Calculated properties

compound & method & remark & result \\
\hline
film of tetragonal FeGa$_{3}$ (101) on cubic BP (110) & r²SCAN+rVV10 with HSE06 band edges & - & valence band offset ΔE$_{v}$ (positive if lower in BP) 0.08 eV; conduction band offset ΔE$_{c}$ (positive if lower in BP) -0.95 eV \\
Fd-3m Gd2Sn2O7(110) on Pna21 LiB3O5(100) & r²SCAN+rVV10 with HSE06 band edges & 4f levels left out & valence band offset ΔE$_{v}$ (positive if lower in LiB$_{3}$O$_{5}$) 0.56 eV; conduction band offset ΔE$_{c}$ (positive if lower in LiB$_{3}$O$_{5}$) -3.30 eV \\